Simulation summary

4H-SiC(0001) slab with each top Si singly terminated by OH, after one-for-one replacement of OH with Cl to a coverage of 3.1 Cl/nm², reaction OH(surface) + 1/2 Cl2(g) → Cl(surface) + 1/2 O2(g) + 1/2 H2(g), 0.98 nm² supercell by RPBE//r2SCAN+rVV10 (remark: r2SCAN+rVV10 missed its lab check on metals; on the hexagonally stacked one of this polytype's two terraces; the starting surface has a lower form) -> ΔE_r averaged over coverage from 0 to this value 1.97 eV
amorphous InGaZnO4 (cooled at 3 K/ps), O atom (bonded to 4 In; 3.81 Å from the defect) at an O vacancy (charge 0; the missing O was bonded to 1 In, 1 Ga and 2 Zn; nearest metals Ga at 1.6 Å, Zn at 1.9 Å, Zn at 2.5 Å, In at 2.5 Å and Ga at 3.5 Å) by r2SCAN (remark: not checked against measurements; a learned potential made the glass; with the core hole its sign may differ) -> initial-state chemical shift of the O 1s binding energy from its mean in the defect-free film 0.68 eV, O 1s BE shift (initial state only, same atom, defective minus pristine) -0.10 eV
C (space group Fd-3m), substitutional yttrium impurity (YC), charge state q = 0, spin S = 1/2, defect density 1×10²⁰ cm⁻³ by PBEsol (partly with r2SCAN force constants) + T-matrix and Boltzmann transport (remark: the same calculation in r2SCAN missed its lab check; leaves out scattering by the defect's spin or reorientation; from a small supercell, whose images affect the defect strongly; rough, as an atom is too loosely held to be harmonic; rough, as its distortion may be an artifact of one k-point) -> ⟨τ_ph-def⁻¹⟩ at 4 THz (IFC perturbation only) 32 ns⁻¹, ⟨τ_ph-def⁻¹⟩ at 6 THz (IFC perturbation only) 71 ns⁻¹, ⟨τ_ph-def⁻¹⟩ at 8 THz (IFC perturbation only) 97 ns⁻¹, ⟨τ_ph-def⁻¹⟩ at 12 THz (IFC perturbation only) 160 ns⁻¹, ⟨τ_ph-def⁻¹⟩ at 16 THz (IFC perturbation only) 180 ns⁻¹, ⟨τ_ph-def⁻¹⟩ at 24 THz (IFC perturbation only) 140 ns⁻¹
amorphous phase of In-Ga-Zn-O with 3:1:1 cation stoichiometry, In atom (bonded to 5 O at 2.08 to 2.36 Å), non-defective cell, melt-quench realization 4 by HSE06 on r2SCAN geometries (remark: such values missed their lab check, which had only other elements; a learned potential made the glass) -> ¹¹⁵In NMR quadrupolar coupling parameter C_Q -183 MHz
Cu (space group Fm-3m), Pt_Cu at the (111) extrinsic stacking fault by PBEsol on r2SCAN geometries (remark: not checked against measurements) -> segregation energy at the site closest to the fault plane (negative = bound) 0.012 eV, segregation energy at the lowest-energy site near the fault (negative = bound) 0.001 eV
HfF₄ (100) surface, reaction Hf(hfac)3* + F* + Hhfac(g) → Hf(hfac)4* + HF(g) at a top Hf atom (originally bonded to 6 F), 1.52 nm² supercell by HSE06-D3(BJ)//r2SCAN+rVV10 (remark: not checked against measurements; a state may be metastable; crowded by its periodic images) -> ligand-uptake reaction energy 1.46 eV
amorphous phase of In-Ga-Zn-O with 5:1:3 cation stoichiometry, In atom (neighbours O at 2.04, 2.11, 2.18 and 2.28 Å; H at 1.84 Å; nearest metal Zn at 3.28 Å; 1.84 Å from the defect) at an O vacancy holding one H (charge +1; as H on metal; the missing O was bonded to 2 In, 1 Ga and 1 Zn; nearest metals In at 2.0 Å, In at 2.2 Å, Zn at 2.5 Å, Ga at 2.8 Å and Zn at 3.6 Å) by HSE06 ΔSCF on r2SCAN geometries (remark: not checked against measurements; a learned potential made the glass; the structure isn't a minimum in HSE06; without the cell's charged background, about 0.2 eV higher per unit of positive charge) -> In 3d chemical shift in binding energy, referenced to the average of all In sites in the defect-free film 0.07 eV
ZB GaAs, gallium vacancy (VGa), charge 0, spin 3/2, about C3v symmetry, nucleus: As with 4 Ga at 2.45 to 2.47 Å, 6.9 Å from the atom with the most spin, mean of 6 alike by r2SCAN on HSE06 geometries (remark: the isotropic part lacks core polarization; in a test radical the isotropic part was over 25% off the all-electron value) -> A_iso(⁷⁵As) 6.93 MHz, ⁷⁵As anisotropic HFCC (A∥ − A_iso)/2 6.00 MHz